## astrakhanite-type Na2Cd(SO4)2·4H2O
r²SCAN results
46 component of the elastic stiffness tensor in Voigt notation: -0.6 GPa

## Zr2Ni2Si3 (Cmcm)
r²SCAN results
11 component of the elastic stiffness tensor in Voigt notation: 277 GPa
12 component of the elastic stiffness tensor in Voigt notation: 97.1 GPa
13 component of the elastic stiffness tensor in Voigt notation: 129 GPa
22 component of the elastic stiffness tensor in Voigt notation: 336 GPa
23 component of the elastic stiffness tensor in Voigt notation: 100 GPa
33 component of the elastic stiffness tensor in Voigt notation: 286 GPa